Calculated properties

formula  symmetry  system  method  result
La₂Ni₂O₅  P4₂/m, tetragonal  at T = 600 K  r2SCAN+U  lattice thermal conductivity (a) 4.1 W/(m K); lattice thermal conductivity (b) 4.1 W/(m K); lattice thermal conductivity (c) 6.6 W/(m K)
baddeleyite-type NbON  P21/c  at 600 K  r2SCAN  lattice thermal conductivity 9.2 W/(m K); isotopically pure lattice thermal conductivity 9.2 W/(m K); lattice thermal conductivity in 100 nm grains 7.0 W/(m K); lattice thermal diffusivity 2.6 mm²/s; isochoric heat capacity 3.50 MJ/(m³ K); heat capacity weighted anharmonic linewidth percent of frequency 2.4